Computed values

Compound, Symmetry, System, Functional, Remark, Result, measured
Co5Al2, R-3m, -, DFT-PBEsol, -, lowest optical-branch frequency at the BZ center (negative for an imaginary mode) 143.6 cm⁻¹, -
RuCoNb4Ta4, Cmmm, -, DFT-r2SCAN, -, electronic density of states near the Fermi level (within about 0.4 eV) 0.690 states/eV per atom; spin polarization ratio near the Fermi energy 10.14 %; maximum phonon frequency at Γ (simulation cell) 247.3 cm⁻¹; highest spin magnetic moment among all atomic sites 1.547 μB; ΔH_mix relative to Ta2Nb2Ru (I4/mmm) and Ta2Nb2Co (I4/mmm) -16.32 meV/atom, -
CuAuAsO4, I-4, -, DFT-PBEsol, -, electronic density of states near the Fermi level (within about 0.2 eV) 0.420 states/eV per atom, -
ZnMg3O4, P-6m2, +1.5% equibiaxial strain in (0001), PET-OMat-S (machine-learned potential), -, E_strain 3.490 meV/atom; average in-plane stress (σxx + σyy)/2 (tensile > 0) 3.113 GPa, -
NiZnGa, Pmmm, -, DFT-PBEsol, without LO-TO splitting, highest Γ-point phonon frequency 300 cm⁻¹, -
Pb6S3SeTe2, C2/m, -, DFT-r2SCAN, -, lowest optical-branch frequency at the BZ center (negative for an imaginary mode) -33.52 cm⁻¹, -
stannite Cu2HgSiTe4, I-42m, -0.8% uniaxial strain along [100], PBE0+SOC, -, theoretical band gap 1.27 eV, -
W2Cr, C2/m, -, DFT-HSE06, -, V/N 14.4 A^3/atom, -
FeNi2Te4, C2/m, at 5 GPa, DFT-r2SCAN, without LO-TO splitting, highest Γ-point phonon frequency 230 cm⁻¹, -
wurtzite aluminium nitride, P6_3mc, under uniaxial strain of +2% in the [0001] direction, DD-r²SCANH, -, theoretical band gap 6.52 eV, "unstrained AlN (2H, P63mc): band gap 6.2 eV (300 K)"
IrPbF6, R-3, -, HISS, doubtful: it relaxed to a cell whose proportions differ from the given one's by over 8%, V/N 19.1 A^3/atom, -
AlB4N5, Imm2, -, DFT-r2SCAN, -, unit-cell edge length a 2.657 Å; lattice constant b 13.40 Å; unit cell dimension c 3.771 Å; crystal density 3.470 g/cm^3; average nearest-neighbor distance 1.593 Å; shortest B–neighbor distance in the first coordination shell 1.545 Å, -